Calculated properties

## TiNbCo4Ag2 [P-4m2]
DFT (LDA) results
DOS near EF (about ±0.2 eV): 0.739 states/eV per atom
spin polarization ratio near the Fermi energy: -28.28 %
largest atomic spin magnetic moment: 0.192 μ_B

## NaHg2GaS4 [I-42m]
DFT (PBEsol) results
hole effective mass mh* harmonically averaged over directions: 0.337 m_0
G_Hill: 13.96 GPa
E_Hill: 38.29 GPa
single-crystal elastic constant C11: 70.48 GPa
single-crystal elastic constant C12: 47.43 GPa

## Cd7Se3Te4 [R3m]
hybrid DFT (HSE06) results
calculated band gap Eg: 1.00 eV

## Ca2PbBr6 [P-31m]
HSE06+D3 results
volume per atom: 34.8 A^3/atom